crystal & system & functional & remark & weak-field ordinary Hall coefficient at 295 K with the magnetic field along the a axis [×10⁻¹⁰ m³/C] & ordinary part of the weak-field Hall coefficient at 295 K for H//c (R_H < 0 if electron-like) [×10⁻¹⁰ m³/C] & ordinary ⟨R_H⟩ (295 K, B → 0, orientation average) [×10⁻¹⁰ m³/C] \\
\hline
hcp Os & r2SCAN structure & PBEsol + Boltzmann transport with a constant relaxation time & the same calculation in r2SCAN missed its lab check on Hall coefficients for a constant mean free path; the mean Hall coefficient's sign depends on the scattering that is assumed & 0.362 & -0.065 & 0.220 \\